At the HSE03 level, a slab model of the (0001) surface of CoCu₄ (~10 Å thick ({111} of the parent cubic lattice)) shows a density of states N(E) averaged over approximately EF ± 0.2 eV of 0.299 states/eV per atom, a spin polarization near the Fermi level of -17.24 % and a maximum spin magnetic moment on a single atom of 2.037 μ_B. According to r2SCAN, the Cu_Mo defect in tetragonal SrMoO₄ (on 1 of 4 sublattice sites) has an a of 5.405 Å, a lattice parameter c of 12.15 Å, a ⟨d⟩ from the doped site to its 4 NNs of 1.819 Å and a volume change per atom of 0.848 %. At the PET-MAD-S 1.6 (machine-learned potential) level, InGaB3Sb5 [Cm] shows a B0 of 71 GPa. At the PBEsol level, the neutral V_Cu defect in Ni₂Cu₃Al₃ [P6̄2m] (24-atom supercell, elemental reference states) shows a formation energy of 1.09 eV. According to PBEsol, the Zn_Co defect in Ir₂CoNi [I4/mmm] (Zn doping level: 20%) (remark: doubtful) has a net spin magnetic moment per cell of 2.729 μ_B. According to r2SCAN, Nb₆WRh(100) [I4/mmm] (9.1 Å slab) has an average nearest-neighbor distance of 2.717 Å, a z_max − z_min of the slab's atomic positions of 6.883 Å and a shortest nearest-neighbor distance of 2.621 Å. At the HISS level, the (010) surface of SrMg2CrN4 [Pmn21] (11.2 Å film) shows a calculated electronic band gap of 3.01 eV. According to HSE06, the neutral V_Be defect (14-fold site) in Be₁₂Mo [I4/mmm] (52-atom supercell) has a density of states N(E) averaged over approximately EF ± 0.4 eV of 0.131 states/eV per atom. According to r2SCAN, the Rb_Ba defect in Ba₂NiSbO₆ [I4/mmm] (on 1 of 6 sublattice sites) (remark: doubtful: the average over energy may be far from the value at the Fermi level itself, and can even change the other way) has a density of states N(E) averaged over approximately EF ± 0.4 eV of 0.254 states/eV per atom. According to HSE06+D3(BJ), Ga₈BiSe₇ [C2/m] (near configuration) (remark: doubtful) has a calculated widest band gap in the vicinity of the Fermi level of 0.570 eV. At the r2SCAN level, Zr₂TiV₆Mn₃ [Immm] shows a crystallographic density Dx of 6.836 g/cm3, an average nearest-neighbor distance of 2.524 Å, an a of 4.275 Å, a unit cell dimension b of 8.842 Å, a lattice parameter c of 9.007 Å and an average distance from Ti to its 14 nearest neighbors of 2.784 Å. According to PBEsol+SOC, Fe4Al3Si [P4/mmm] has a density of states N(E) averaged over approximately EF ± 0.2 eV of 0.950 states/eV per atom, a maximum spin magnetic moment on a single atom of 0.706 μ_B and a magnitude of the largest atomic orbital magnetic moment of 0.041 μ_B. At the SevenNet-l3i5 (machine-learned potential) level, the neutral V_O defect in Ag₂PO₄ [I4/mmm] (28-atom supercell, elemental reference states) shows a formation energy of 1.79 eV. According to PBEsol, Ga₂GeTe [I4̄2d] has a B0 of 52 GPa. At the SevenNet-l3i5 (machine-learned potential) level, La3Pd3Ge [Imm2] shows a B0 of 66 GPa. At the HISS level, the Fe_Ni defect in NiIn₂Te₄ [I4̄] (on 1 of 5 sublattice sites) shows a density of states N(E) averaged over approximately EF ± 0.4 eV of 0.001 states/eV per atom, a net spin magnetic moment per cell of 12 μ_B and a maximum spin magnetic moment on a single atom of 3.693 μ_B. At the AM05 level, MgSc2Hf [P4/mmm] shows a density of states N(E) averaged over approximately EF ± 0.4 eV of 1.115 states/eV per atom. According to PBEsol, Ti₅In₂Bi(100) [I4/mmm] (4.2 Å slab) has a density of states N(E) averaged over approximately EF ± 0.2 eV of 1.218 states/eV per atom. At the optB88-vdW level, the Pd_Rh defect (site 1 of 2) in La₈Rh₅Co [I4̄] (on 1 of 10 sublattice sites) shows a density of states N(E) averaged over approximately EF ± 0.4 eV of 0.586 states/eV per atom. According to r2SCAN, Fe5Co6Si [Immm] has a volume per atom of 11.3 Å³/atom. At the PBEsol level, the (001) surface of MnCoGe [Pnma] (10.5 Å film) shows a density of states N(E) averaged over approximately EF ± 0.2 eV of 0.678 states/eV per atom, a spin polarization near the Fermi level of -24.52 % and a maximum spin magnetic moment on a single atom of 3.187 μ_B. At the SOGGA level, B substituting for C (6-fold site) in UCrC2 [Pnma] (1 in 16) shows a density of states N(E) averaged over approximately EF ± 0.4 eV of 1.014 states/eV per atom. According to HSE06, a slab model of the (001) surface of ScNbGe (thickness: approx. 7 Å, indexing: ordered cell, substitution: La for outermost Sc) has a work function of 2.63 eV. According to rVV10, BaZn2InSn [P4/nmm] has a calculated electronic band gap of 0.00 eV.